As1 La4 N2 Sb2 (C2/m, monoclinic) / r²SCAN+rVV10 / magnitude of C_Q(As) 38.7 MHz / As NQR frequency ν_NQR (highest line) 21.3 MHz / electric field gradient V_zz at N -1.18 ×10²¹ V/m² / asymmetry parameter of the electric field gradient at N 0.29 / magnitude of C_Q(N) 0.582 MHz / N NQR frequency ν_NQR (highest line) 0.479 MHz
Au1 Ge1 N2 V4 (P-6m2, hexagonal) / r²SCAN / magnitude of C_Q(N) 0.055 MHz / N NQR frequency ν_NQR (highest line) 0.041 MHz
F4 H3 Na1 (R-3c, rhombohedral) / r²SCAN / magnitude of C_Q(H) 0.146 MHz / H NQR frequency ν_NQR (highest line) 0.112 MHz
Mg30TiVO32 (P4/mmm) / r²SCAN+U / magnitude of C_Q(V) 1.67 MHz / V NQR frequency ν_NQR (highest line) 0.358 MHz
ulexite (NaCaB5O6(OH)6·5H2O) / r²SCAN+rVV10 / magnitude of C_Q(Ca) 1.14 MHz / Ca NQR frequency ν_NQR (highest line) 0.237 MHz
F6 Mn1 Sr1 (P-31c, trigonal) / r²SCAN+U / magnitude of C_Q(Mn) 1.98 MHz / Mn NQR frequency ν_NQR (highest line) 0.595 MHz / electric field gradient V_zz at F 13.6 ×10²¹ V/m² / asymmetry parameter of the electric field gradient at F 0.10
Cu2 Gd2 In1 (P4/mbm, tetragonal) / r²SCAN / magnitude of C_Q(Cu) 23.7 MHz / Cu NQR frequency ν_NQR (highest line) 12.4 MHz / electric field gradient V_zz at In 9.01 ×10²¹ V/m² / asymmetry parameter of the electric field gradient at In 0.00 / magnitude of C_Q(In) 168 MHz / In NQR frequency ν_NQR (highest line) 28.0 MHz
Ca1 In5 Ni2 (Immm, orthorhombic) / r²SCAN / magnitude of C_Q(Ni) 2.52 MHz / Ni NQR frequency ν_NQR (highest line) 1.33 MHz
Al1 Co2 Sc3 (P4/mmm, tetragonal) / r²SCAN / magnitude of C_Q(Al) 3.48 MHz / Al NQR frequency ν_NQR (highest line) 1.05 MHz
Al2 Ta1 Zr1 (Pnma, orthorhombic) / r²SCAN / magnitude of C_Q(Ta) 796 MHz / Ta NQR frequency ν_NQR (highest line) 171 MHz
Cu1 Ge2 Si1 Sr2 (Fmmm, orthorhombic) / r²SCAN / magnitude of C_Q(Ge) 28.8 MHz / Ge NQR frequency ν_NQR (highest line) 4.78 MHz / electric field gradient V_zz at Si 2.65 ×10²¹ V/m² / asymmetry parameter of the electric field gradient at Si 0.05
Al2 Ni9 Ta1 (P4/mmm, tetragonal) / r²SCAN / magnitude of C_Q(Al) 0.156 MHz / Al NQR frequency ν_NQR (highest line) 0.047 MHz
LaRh6Ge3Si (P-6m2) / r²SCAN / magnitude of C_Q(Ge) 37.5 MHz / Ge NQR frequency ν_NQR (highest line) 6.21 MHz / electric field gradient V_zz at Si 0.69 ×10²¹ V/m² / asymmetry parameter of the electric field gradient at Si 0.00
Ag3Ru(NH3)6(CN)6·2H2O (P-1, triclinic) / r²SCAN+rVV10 / magnitude of C_Q(O) 8.65 MHz / O NQR frequency ν_NQR (highest line) 2.35 MHz
Al6 Mn1 Ti1 (P4/mmm, tetragonal) / r²SCAN / magnitude of C_Q(Mn) 25.6 MHz / Mn NQR frequency ν_NQR (highest line) 7.67 MHz
In1 O4 Rb1 Si1 (P31c, trigonal) / r²SCAN / magnitude of C_Q(In) 85.7 MHz / In NQR frequency ν_NQR (highest line) 14.3 MHz / electric field gradient V_zz at Si 0.04 ×10²¹ V/m² / asymmetry parameter of the electric field gradient at Si 0.00
Ag4 Ca2 In1 Zn3 (P-4m2, tetragonal) / r²SCAN / magnitude of C_Q(In) 165 MHz / In NQR frequency ν_NQR (highest line) 27.5 MHz
Ca2 Cr1 N4 Zn1 (Pmn21, orthorhombic) / r²SCAN / magnitude of C_Q(Zn) 14.3 MHz / Zn NQR frequency ν_NQR (highest line) 3.87 MHz / electric field gradient V_zz at Cr -4.22 ×10²¹ V/m² / asymmetry parameter of the electric field gradient at Cr 0.57 / magnitude of C_Q(Cr) 15.3 MHz / Cr NQR frequency ν_NQR (highest line) 8.05 MHz
magnesium indium telluride (P-42m, tetragonal) / r²SCAN+rVV10 / magnitude of C_Q(In) 32.6 MHz / In NQR frequency ν_NQR (highest line) 5.42 MHz / electric field gradient V_zz at Te -32.6 ×10²¹ V/m² / asymmetry parameter of the electric field gradient at Te 0.54
Cs6Au3H2Br (C2/m) / r²SCAN+rVV10 / magnitude of C_Q(Br) 9.12 MHz / Br NQR frequency ν_NQR (highest line) 4.67 MHz
Ca2 In6 Mg1 (P6/mmm, hexagonal) / r²SCAN / magnitude of C_Q(Mg) 1.18 MHz / Mg NQR frequency ν_NQR (highest line) 0.355 MHz / electric field gradient V_zz at In 8.48 ×10²¹ V/m² / asymmetry parameter of the electric field gradient at In 0.88 / magnitude of C_Q(In) 158 MHz / In NQR frequency ν_NQR (highest line) 24.6 MHz
Br6 K1 Re1 (C2/c, monoclinic) / r²SCAN+rVV10 / magnitude of C_Q(Re) 350 MHz / Re NQR frequency ν_NQR (highest line) 99.4 MHz
Co1 La3 Mg1 (C2/m, monoclinic) / r²SCAN / magnitude of C_Q(Co) 36.8 MHz / Co NQR frequency ν_NQR (highest line) 7.30 MHz
As2 Ca1 Zr1 (R-3m, rhombohedral) / r²SCAN / magnitude of C_Q(Zr) 8.75 MHz / Zr NQR frequency ν_NQR (highest line) 2.62 MHz / electric field gradient V_zz at As -1.54 ×10²¹ V/m² / asymmetry parameter of the electric field gradient at As 0.00 / magnitude of C_Q(As) 11.6 MHz / As NQR frequency ν_NQR (highest line) 5.80 MHz